La₂PdAu₃Zn₄ in No. 115 was studied in r2SCAN meta-GGA, where its cell volume per atom equals 20.4 Å3/atom. C9H10ClNO3S in P-1 was studied in r2SCAN+rVV10, where its energy above the convex hull equals 267 meV atom⁻¹, its energy of cohesion equals 4.71 eV/atom and its mass per unit volume equals 1.63 g/cm³.